Computed values

With MS2, we obtain for Ga₅InP₃As₃ (Pm, no. 6) (remark: doubtful: it includes the strain energy of another functional's geometry) a formation energy of -0.33 eV/atom.

Calculations on cubic ZnS with HSE06@PBE yield a calculated smallest direct gap of 3.392 eV. Experiment gives it a band gap of 3.7 eV (sphalerite, 0 K).